Computed values

At the PBEsol level, KLaTe₂ (#166) shows an orientationally averaged effective hole mass (harmonic average) of 0.464 m₀.
According to PBE, CaO ([111] axis strained uniaxially by +0.8%) has an orientationally averaged effective hole mass (harmonic average) of 0.867 m₀, an E(ε) − E(0) of 0.483 meV/atom and a stress along the uniaxial loading direction (positive for tension) of 1.473 GPa.
At the PBE level, ZnO (pressure: 5 GPa) shows an orientationally averaged effective hole mass (harmonic average) of 0.493 m₀. In experiments on ZnO (wurtzite, P63mc) at ambient pressure, the hole mass is 0.59 m_e (single value).
At the PBEsol level, cubic AlP shows an orientationally averaged effective hole mass (harmonic average) of 0.343 m₀, a G_H of 45.99 GPa, a Hill-averaged Young's modulus of 117.3 GPa, an elastic constant C11 of 128.3 GPa and an elastic constant C12 of 66.18 GPa.